Formula	Space group	System	Method	Remark	Migration volume (positive if pressure raises the barrier) [Å³]
α-quartz GeO2	P3121	vanadium diffusing interstitially, path: the lowest for long-range travel along one line, charge +2	DD-r2SCAN	a rival form or path lies close; not checked against measurements	-2.0